Computed values

According to r²SCAN-L, ZrCoAs [F-43m] (+2.4% biaxial strain in the (001) plane) has an E(ε) − E(0) of 16.31 meV/atom and a mean biaxial stress (tension positive) of 6.629 GPa. According to r²SCAN+rVV10, CuBO2 [C2/c] has a formation energy per atom of -1.7 eV/atom. According to LDA, Hf2Si [No. 140] (+2.4% (001) biaxial strain) has an E(ε) − E(0) of 19.64 meV/atom and a mean biaxial stress (tension positive) of 7.216 GPa. At the SevenNet-0 (machine-learned potential) level, SrPtGe3 [No. 107] shows a formation energy per atom of -0.6 eV/atom.